Computed values

At the r2SCAN meta-GGA level, an O atom (bonded to 1 In, 1 Ga and 2 Zn; 3.41 Å from the defect) at an O vacancy (charge 0; the missing O was bonded to 3 In and 1 Ga; nearest metals In at 2.0 Å, In at 2.1 Å, In at 2.3 Å, Ga at 2.6 Å and In at 3.5 Å) in amorphous In-Ga-Zn-O (In:Ga:Zn = 5:1:3) (remark: such values missed their lab check; a learned potential made the glass; it may ionize in a larger cell) shows a C_Q(¹⁷O) of 3.39 MHz and an EFG asymmetry parameter η of 0.33. At the r2SCAN meta-GGA level, an O atom (bonded to 1 In, 1 Ga and 1 Zn; 1.79 Å from the defect) at interstitial H (charge -1; as a hydroxyl; nearest metals Zn at 2.4 Å, In at 2.7 Å, In at 2.8 Å, Ga at 2.9 Å and In at 3.1 Å) in amorphous In-Ga-Zn-O (In:Ga:Zn = 2:2:1) (remark: such values missed their lab check; a learned potential made the glass; metals trap two of the electrons, and in HSE06 such forms are almost never as stable as charge +1) shows a C_Q(¹⁷O) of 3.93 MHz and an EFG asymmetry parameter η of 0.18.